the reaction CHCCHCCH* → CHCCHCC* + H* on Ru(0001) by harmonic transition-state theory on RPBE//rev-vdW-DF2 -> log10 of the forward rate constant in s⁻¹ (200 °C) 4.9, log10 of the forward rate constant in s⁻¹ (300 °C) 6.4, log10 of the forward rate constant in s⁻¹ (400 °C) 7.4, log10 of the backward rate constant in s⁻¹ (300 °C, per site at unit coverages) 6.5
elementary step N2H4* + Cl* → NH2NH* + HCl* on Mo(321) by harmonic transition-state theory on r2SCAN+rVV10//rev-vdW-DF2 (remark: the same calculation in rev-vdW-DF2 missed its lab check on barriers; only an estimate, as no saddle converged) -> log10 of the forward rate constant in s⁻¹ (200 °C, per site at unit coverages) -8.6, log10 of the forward rate constant in s⁻¹ (300 °C, per site at unit coverages) -4.7, log10 of the forward rate constant in s⁻¹ (400 °C, per site at unit coverages) -1.9, log10 of the backward rate constant in s⁻¹ (300 °C, per site at unit coverages) 9.3
the reaction CH3CH2CH2CH2* → CH3CH2CH2CH* + H* on Rh(211) by harmonic transition-state theory on r2SCAN+rVV10//rev-vdW-DF2 (remark: the same calculation in rev-vdW-DF2 missed its lab check on barriers; the slab's lower magnetic state isn't used) -> log10 of the forward rate constant in s⁻¹ (200 °C) 10.5, log10 of the forward rate constant in s⁻¹ (300 °C) 11.0, log10 of the forward rate constant in s⁻¹ (400 °C) 11.3, log10 of the backward rate constant in s⁻¹ (300 °C, per site at unit coverages) 8.0